First-principles data

rock-salt AgCl, on the r2SCAN structure
functional: CAM-B3LYP
computed energy gap: 5.34 eV
observed: band gap = 3.2 eV (rock-salt, 300 K, indirect)